Simulation summary

r2SCAN gives CaRh3CuZn [P-6m2] a largest atomic moment of 0.44 μB, a magnetisation of 0.16 T, a size of the spin polarisation at Fermi level of 44 % and a lead of parallel spins over the best other order of 9 meV per magnetic atom.
r2SCAN+rVV10 gives the (011) facet of BH₄P [Pmn2₁] a surface energy of 0.15 J/m².